First-principles data

the second transition state in the aqueous cleavage of the V-O bond of VO(OH)2-OVO(OH)2 (a cluster model of V2O5) by H3PO4, 3 further explicit waters, etchant at 1 mol/L, a path on which the metal first binds the new group; at this point: H transfer by ωB97M-V/SMD//B3LYP-D4 -> Wiberg bond index of the V–O bond to the leaving group 0.41, q_IAO(central V) 1.41 e, IAO partial charge of the leaving oxygen atom -0.77 e
second intermediate in the aqueous cleavage of the V-O bond of VO(OH)2-OVO(OH)2 (a cluster model of V2O5) by F⁻, 3 further explicit waters, etchant at 1 mol/L, a path on which the metal first binds the new group; at this point: with the bond whole and a new group other than water on the metal by ωB97M-V/SMD//B3LYP-D4 -> Wiberg bond index of the V–O bond to the leaving group 0.58, q_IAO(central V) 1.48 e, IAO partial charge of the leaving oxygen atom -0.80 e, new-bond V–F Wiberg index 0.65
TS1 for V-O cleavage of VO(OH)₂-OVO(OH)₂ (V₂O₅ cluster model) by HF + H₃O⁺ in aqueous solution, 3 further explicit waters, etchant at 1 mol/L, its parts already together, a path on which the metal first binds the new group; at this point: V-F forms and H transfer by ωB97M-V/SMD//B3LYP-D4 -> Wiberg bond index of the V–O bond to the leaving group 0.76, q_IAO(central V) 1.52 e, IAO partial charge of the leaving oxygen atom -0.73 e, V-F Wiberg bond order (forming bond) 0.17
intermediate formed during V–O scission of the V₂O₅ model cluster VO(OH)₂-OVO(OH)₂ by aqueous HCl, 3 further explicit waters, etchant at 1 mol/L, its parts already together, a path on which the metal first binds the new group; at this point: with the bond whole and a new group other than water on the metal by ωB97M-V/SMD//B3LYP-D4 -> Wiberg bond index of the V–O bond to the leaving group 0.57, q_IAO(central V) 1.34 e, IAO partial charge of the leaving oxygen atom -0.78 e, new-bond V–Cl Wiberg index 0.73